Computed values

We ran Meep, on PBEsol on Heusler Cu2ZrAl [Fm-3m] (gap: HSE06, wavelength: 365, period: 100, width: 30, height: 150) and found that its WGP ER (λ = 365 nm) is 37.7 dB and its TM transmittance of the wire-grid polarizer at 365 nm is 63 %. When TiNb2C2 [R-3m, #166] is calculated with Meep, on r²SCAN, the WGP ER (λ = 365 nm) is 32.9 dB and the TM transmittance of the wire-grid polarizer at 365 nm is 65 %. We ran Meep, on r²SCAN on Hf3AsN [Cmcm, #63] and found that its WGP ER (λ = 365 nm) is 23.0 dB and its TM transmittance of the wire-grid polarizer at 365 nm is 65 %. When Sc6SbSe4 [Cmcm, #63] is calculated with Meep, on r²SCAN, the WGP ER (λ = 365 nm) is 15.1 dB and the TM transmittance of the wire-grid polarizer at 365 nm is 69 %. We ran Meep, on r²SCAN on Cu2HgGeSe3S [Cm] and found that its WGP ER (λ = 365 nm) is 17.2 dB and its TM transmittance of the wire-grid polarizer at 365 nm is 72 %. When InZr4N3 [P6_3/mmc, #194] is calculated with Meep, on r²SCAN, the WGP ER (λ = 365 nm) is 17.9 dB and the TM transmittance of the wire-grid polarizer at 365 nm is 62 %. We ran Meep, on r²SCAN on GdCuSi2 [Cmcm, #63] and found that its WGP ER (λ = 365 nm) is 30.2 dB and its TM transmittance of the wire-grid polarizer at 365 nm is 66 %. We ran Meep, on r²SCAN on Th2Hg [I4/mcm, #140] and found that its WGP ER (λ = 365 nm) is 21.5 dB and its TM transmittance of the wire-grid polarizer at 365 nm is 67 %. We ran Meep, on PBEsol on TiNb2C3 [C2/m, #12] (gap: HSE06, wavelength: 365, period: 100, width: 30, height: 150) and found that its WGP ER (λ = 365 nm) is 49.4 dB and its TM transmittance of the wire-grid polarizer at 365 nm is 60 %. We ran Meep, on r²SCAN on θ-Ni2Si [P63/mmc] and found that its WGP ER (λ = 365 nm) is 20.4 dB and its TM transmittance of the wire-grid polarizer at 365 nm is 66 %. We ran Meep, on r²SCAN on HoCo2Ge2 [I4/mmm, #139] and found that its WGP ER (λ = 365 nm) is 24.1 dB and its TM transmittance of the wire-grid polarizer at 365 nm is 66 %. When SrCaYRuO6 [Pc] is calculated with Meep, on r²SCAN with the gap of HSE06, the WGP ER (λ = 365 nm) is 5.3 dB and the TM transmittance of the wire-grid polarizer at 365 nm is 83 %. When Rb2Mg5Ga3 [I4/mmm, #139] is calculated with Meep, on r²SCAN, the WGP ER (λ = 365 nm) is 26.6 dB and the TM transmittance of the wire-grid polarizer at 365 nm is 73 %. When SmTh3N4 [Pm-3m, #221] is calculated with Meep, on r²SCAN, the WGP ER (λ = 365 nm) is 6.5 dB and the TM transmittance of the wire-grid polarizer at 365 nm is 80 %. When Bi17W3O33 [P1, #1] is calculated with Meep, on r²SCAN+U with the gap of HSE06, the WGP ER (λ = 365 nm) is 5.4 dB and the TM transmittance of the wire-grid polarizer at 365 nm is 88 %. We ran Meep, on r²SCAN+rVV10 on K5Hg2Te5 [C2/m, #12] and found that its WGP ER (λ = 365 nm) is 8.6 dB and its TM transmittance of the wire-grid polarizer at 365 nm is 77 %. When Hg3CdTe4 [P-43m, #215] is calculated with Meep, on r²SCAN+rVV10, the WGP ER (λ = 365 nm) is 16.6 dB and the TM transmittance of the wire-grid polarizer at 365 nm is 70 %. We ran Meep, on r²SCAN with the gap of HSE06 on Cu2SiTeSe2 [Imm2, #44] and found that its WGP ER (λ = 365 nm) is 20.0 dB and its TM transmittance of the wire-grid polarizer at 365 nm is 70 %. We ran Meep, on r²SCAN+U with the gap of HSE06 on Ni34Mn3O40 [I4/mmm] and found that its WGP ER (λ = 365 nm) is 0.6 dB and its TM transmittance of the wire-grid polarizer at 365 nm is 95 %. We ran Meep, on r²SCAN on YNiSi [P4/nmm, #129] and found that its WGP ER (λ = 365 nm) is 24.6 dB and its TM transmittance of the wire-grid polarizer at 365 nm is 66 %.